[r2SCAN shifted to the HSE06 gap] TiTcPtAl in F-43m, cubic: refractive index at long wavelengths = 5.34, electronic permittivity = 28.5, refractive index at 589 nm = 5.79, onset of direct absorption at 1 per μm = 0.72 eV, calculated onset above band gap = 0.00 eV, onset of direct absorption at 10 per μm = 1.14 eV
[r2SCAN+U shifted to the HSE06 gap] KFeMo₂O₈ in P-3m1, trigonal: refractive index at long wavelengths = 1.93, electronic permittivity = 3.72, refractive index at 589 nm = 1.99, birefringence at long wavelengths = 0.020, birefringence at 589 nm = 0.016, Abbe number = 20
[r2SCAN+rVV10 shifted to the HSE06 gap] Hg(PF₆)Br in P1, triclinic: refractive index at long wavelengths = 1.73, electronic permittivity = 3.00, refractive index at 589 nm = 1.79, birefringence at long wavelengths = 0.459, birefringence at 589 nm = 0.571, Abbe number = 15
[r2SCAN+rVV10 shifted to the HSE06 gap] AgPd2F11 in Ibam: refractive index at long wavelengths = 2.79, electronic permittivity = 7.76, birefringence at long wavelengths = 1.068, birefringence at 589 nm = 1.659, onset of direct absorption at 1 per μm = 0.99 eV, calculated onset above band gap = 0.01 eV